Simulation summary

HfTi2O6 (P42/mnm), (110) surface / DFT (r2SCAN) / surface energy per unit area 0.74 J/m2
HfLaN2 (R-3m) / DFT (r2SCAN) / heat of formation -1.78 eV/atom